Crystal; Space group; System; Theory; Result
monoclinic ZrTeSe₂; P2₁/m, no. 11; carriers: both; HSE06 with spin-orbit coupling where it matters, averaged at 300 K; average effective mass of holes with the HSE06 hybrid functional 0.39 m0
triclinic NF₃·3HF; P1, no. 1; -; HSE06; computed electronic band gap 9.09 eV
rhombohedral Co₅Si₉P; R3m, no. 160; spin-orbit: if heavy; phonons alone in r²SCAN, at 300 K; "intrinsic (phonon-limited) resistivity ρ at 300 K 11.86 uOhm cm; electron MFP at 300 K (r²SCAN, incl. SOC correction if any) 10.6 nm"
orthorhombic Be₂CdPo₃; Fdd2, no. 43; temperature: 300; Boltzmann equation in PET-MAD, on a structure that the potential relaxed and DFT didn't; "relative weight of the Wigner coherence term in κ_lat at 300 K (BTE with an ML interatomic potential) 3.31 %; Γ_4ph/Γ_total of heat-carrying modes (300 K, BTE, ML potential) 10.0 %; Λ_50 at 300 K (phonon BTE, MLIP) 220.1 nm; MLIP lattice thermal conductivity in the a direction at 300 K from the phonon BTE 4.90 W m⁻¹ K⁻¹; lattice thermal conductivity along the b axis at 300 K from the Boltzmann transport equation with a machine-learning potential 3.99 W m⁻¹ K⁻¹; c-axis lattice thermal conductivity at 300 K from the Boltzmann transport equation with a machine-learned potential 4.55 W m⁻¹ K⁻¹"